At the GGA-PBEsol level, interfacial diffusion of Si at the Cu(111)/Ru(0001) coincidence interface (commensurate 13:12 supercell, rotated 16.1°, with Ru strained -2.7%/-2.7%) (remark: the same calculation in r2SCAN missed its lab check; an idealized interface) shows a migration barrier of the pair of substitutional Si and a vacancy on Cu sites (along [-101]) of 0.77 eV, a migration barrier of the pair of substitutional Si and a vacancy on Cu sites (along [1-21]) of 0.77 eV, a migration barrier of the Si interstitial or interstitialcy (along [-101]) of 0.94 eV and a migration barrier of the Si interstitial or interstitialcy (along [1-21]) of 0.94 eV.